Calculated properties

With r2SCAN+rVV10, we obtain for triclinic I4S2Se8 [P1, no. 1] a magnetic moment of 0.00 μ_B/atom.
With r2SCAN+U+rVV10, we obtain for CrCl2 [I4/mcm] a magnetic moment of 0.00 μ_B/atom.
With PBE, we obtain for hexagonal AlPt2 [P-62m, no. 189] a magnetic moment of 0.00 μ_B/atom.
With r²SCAN, we obtain for ScFe6Co6 [Immm] a magnetic moment of 2.02 μ_B/atom.
Calculations on tetragonal Cl5CsRa2 [I4/mcm, no. 140] with r2SCAN+rVV10 yield a magnetic moment of 0.00 μ_B/atom.
With r2SCAN+rVV10, we obtain for monoclinic Cl5K3Rb [C2/m, no. 12] a magnetic moment of 0.00 μ_B/atom.
Calculations on cubic F3HgTl [Pm-3m, no. 221] with r2SCAN+rVV10 yield a magnetic moment of 0.00 μ_B/atom.
With r²SCAN, we obtain for Ti3Ni2Be7 [R-3m] a magnetic moment of 0.26 μ_B/atom.
Calculations on rhombohedral BeNi2PSi2 [R3m, no. 160] with r²SCAN yield a magnetic moment of 0.00 μ_B/atom.
With r²SCAN, we obtain for orthorhombic B4La2Os2Rh3 [Fmmm, no. 69] a magnetic moment of 0.00 μ_B/atom.
With r2SCAN+U+rVV10, we obtain for orthorhombic F2IW [Cmcm, no. 63] a magnetic moment of 0.00 μ_B/atom.
Calculations on tetragonal Fe2Ga5 [P4/mbm, no. 127] with r²SCAN yield a magnetic moment of 0.00 μ_B/atom.
Calculations on alpha-MnO2 with HSE06 yield a magnetic moment of 0.00 μ_B/atom.
With r²SCAN, we obtain for orthorhombic B6C2Y [Cmmm, no. 65] a magnetic moment of 0.00 μ_B/atom.
Calculations on monoclinic AgBi2ClS3 [P21/m, no. 11] with r²SCAN yield a magnetic moment of 0.00 μ_B/atom.
With r²SCAN, we obtain for tetragonal Pd2TlZn [I4/mcm, no. 140] a magnetic moment of 0.00 μ_B/atom.